6-atom Rh cluster on TiN(111), with a full layer of O in the places of the next N, and H on one O in three
functional: r2SCAN+rVV10
remark: an idealized termination; this method missed its lab check; reactions weren't searched for, so a lower one may exist
energy of a form that breaks surface bonds, relative to the lowest intact form: -1.48 eV

Mo_2 cluster on monolayer WSe2
functional: r2SCAN+rVV10
remark: this method missed its lab check; reactions weren't searched for, so a lower one may exist
energy of a form that breaks surface bonds, relative to the lowest intact form: -2.85 eV

Al_4/θ-TaN(0001) with 1 ML NH occupying the next N sites
functional: PBEsol
remark: an idealized termination; the same calculation in r2SCAN+rVV10 missed its lab check; reactions weren't searched for, so a lower one may exist
energy of a form that breaks surface bonds, relative to the lowest intact form: -2.00 eV

Ni_2 cluster on Ru(0001) with a 1/4 ML (2×2) O overlayer in hcp hollow sites
functional: r2SCAN+rVV10
remark: the slab's magnetism may be an artefact; this method missed its lab check; reactions weren't searched for, so a lower one may exist
energy of a form that breaks surface bonds, relative to the lowest intact form: 0.08 eV

Mo_3 cluster on α-cristobalite SiO2(101) with 4.9 Si-CH3 groups per nm²
functional: r2SCAN+rVV10
remark: this method missed its lab check; reactions weren't searched for, so a lower one may exist
energy of a form that breaks surface bonds, relative to the lowest intact form: -0.98 eV

Sn5 cluster on H-terminated Si(111) (one H per top Si atom)
functional: r2SCAN+rVV10
remark: this method missed its lab check; reactions weren't searched for, so a lower one may exist
energy of a form that breaks surface bonds, relative to the lowest intact form: -0.40 eV

W_4 cluster on monolayer MoTe2
functional: r2SCAN+rVV10
remark: this method missed its lab check; reactions weren't searched for, so a lower one may exist
energy of a form that breaks surface bonds, relative to the lowest intact form: -4.50 eV

6-atom rhodium cluster supported on monolayer PtSe2 in the 1T phase
functional: r2SCAN+rVV10
remark: this method missed its lab check; reactions weren't searched for, so a lower one may exist
energy of a form that breaks surface bonds, relative to the lowest intact form: -4.39 eV

Co6 cluster on Al(111)
functional: r2SCAN+rVV10
remark: this method missed its lab check; reactions weren't searched for, so a lower one may exist
energy of a form that breaks surface bonds, relative to the lowest intact form: -3.06 eV

a 4-atom Mo cluster on Rh(111)
functional: PBEsol
remark: the same calculation in r2SCAN+rVV10 missed its lab check; reactions weren't searched for, so a lower one may exist
energy of a form that breaks surface bonds, relative to the lowest intact form: -0.90 eV

Ta_4 cluster on monolayer MoS2
functional: r2SCAN+rVV10
remark: this method missed its lab check; reactions weren't searched for, so a lower one may exist
energy of a form that breaks surface bonds, relative to the lowest intact form: -4.96 eV

a 6-atom Ti cluster on bare tetragonal W2N(001), of the β-Mo2N type
functional: PBEsol
remark: the surface is metastable, as it has a lower form; the same calculation in r2SCAN+rVV10 missed its lab check; reactions weren't searched for, so a lower one may exist
energy of a form that breaks surface bonds, relative to the lowest intact form: -1.29 eV

a 4-atom Mo cluster on monolayer MoSe2
functional: r2SCAN+rVV10
remark: this method missed its lab check; reactions weren't searched for, so a lower one may exist
energy of a form that breaks surface bonds, relative to the lowest intact form: -3.49 eV

supported cluster of 3 tungsten atoms on bare β-Mo2N(001)
functional: PBEsol
remark: the same calculation in r2SCAN+rVV10 missed its lab check; reactions weren't searched for, so a lower one may exist
energy of a form that breaks surface bonds, relative to the lowest intact form: -0.25 eV

5-atom Al cluster on hydroxylated α-Al2O3(0001), with 15.3 bridging OH per nm²
functional: r2SCAN+rVV10
remark: this method missed its lab check; reactions weren't searched for, so a lower one may exist
energy of a form that breaks surface bonds, relative to the lowest intact form: -1.02 eV